First-principles data

We ran HSE on migration of the Cu interstitial in 4H-silicon carbide (+1 charge state) and found that its 3D migration barrier is 1.65 eV.